Simulation summary

1. amorphous indium gallium zinc oxide with an atomic ratio of In:Ga:Zn = 5:1:6, O atom (of those within 4 Å) whose 1s level changes most at an O vacancy (charge 0): r2SCAN with half a core hole (remark: such values missed their lab check; a learned potential made the glass; some sites may ionize in a larger cell; some sites include a lasting rearrangement of the glass) center of gravity of the O K-edge absorption from 528 to 548 eV (mean of the 3 sites coordinated to 2 In, 1 Ga and 1 Zn, with 1 eV broadening, energy scale calibrated to the measured ZnO peak) 538.41 eV, O K-edge XAS centroid (528–548 eV, 1 eV broadening, calibrated to the measured ZnO peak), averaged over the 5 sites bonded to 1 In and 3 Zn 538.47 eV, E_onset(defect) − E_onset(defect-free) for the O K edge of the same atom, averaged over 26 sites -0.24 eV, shift of the O K-edge absorption threshold with respect to the same atom in the absence of the defect, minimum across 26 sites -0.73 eV, defect-induced shift of the O K-edge XAS onset for the same atom (highest of 26 sites) 0.53 eV, O K-edge onset shift std. dev. (1σ, 26 sites) 0.32 eV
2. a-InGaZnO₄ at a low density of 5.24 g/cm³, random O atom, non-defective: LAK with a full core hole on r2SCAN geometries (remark: such values missed their lab check; a learned potential made the glass) O K-edge XAS centroid (528–548 eV, 1 eV broadening, calibrated to the measured ZnO peak), averaged over the 4 sites bonded to 1 Ga and 2 Zn 538.57 eV, O K-edge XAS centroid (528–548 eV, 1 eV broadening, calibrated to the measured ZnO peak), averaged over the 3 sites bonded to 2 In and 1 Ga 538.46 eV, O K-edge XAS centroid (528–548 eV, 1 eV broadening, calibrated to the measured ZnO peak), averaged over the 7 sites bonded to 2 In and 2 Zn 538.39 eV, O K-edge XAS centroid (528–548 eV, 1 eV broadening, calibrated to the measured ZnO peak), averaged over the 6 sites bonded to 1 In and 2 Ga 538.48 eV, center of gravity of the O K-edge absorption from 528 to 548 eV (mean of the 13 sites coordinated to 1 In, 1 Ga and 1 Zn, with 1 eV broadening, energy scale calibrated to the measured ZnO peak) 538.42 eV, center of gravity of the O K-edge absorption from 528 to 548 eV (mean of the 3 sites coordinated to 1 In, 1 Ga and 2 Zn, with 1 eV broadening, energy scale calibrated to the measured ZnO peak) 538.54 eV